## rutile GeO2 (space group P4_2/mnm, tetragonal), Al_Ge, charge -1
HSE06 (partly with r2SCAN force constants) + T-matrix results
remark: not checked against measurements; the defect's scattering is probably a little low; a charged defect's resonance can depend on the cell's size
frequency of the lowest phonon-scattering resonance, sharp or broad, determined from scattering phase shifts: 6.5 THz

## wurtzite BeO (space group P6_3mc, hexagonal), Ga_Be, charge -1
HSE06 (partly with r2SCAN force constants) + T-matrix results
remark: not checked against measurements; the defect's scattering is probably a little low; a charged defect's resonance can depend on the cell's size
frequency of the lowest phonon-scattering resonance, sharp or broad, determined from scattering phase shifts: 3.2 THz

## beta-Si3N4 (space group P6_3/m, hexagonal), Na_Si, charge -3
HSE06 (partly with r2SCAN force constants) + T-matrix results
remark: not checked against measurements; the defect's scattering is probably a little low; a charged defect's resonance can depend on the cell's size; this method makes the pure crystal's conductivity far too high
frequency of the lowest phonon-scattering resonance, sharp or broad, determined from scattering phase shifts: 4.0 THz

## α-Al2O3 (space group R-3c), Li on Al's site, charge -2
r2SCAN + T-matrix results
remark: not checked against measurements; the defect's scattering is probably a little low; a charged defect's resonance can depend on the cell's size
frequency of the lowest phonon-scattering resonance, sharp or broad, determined from scattering phase shifts: 8.9 THz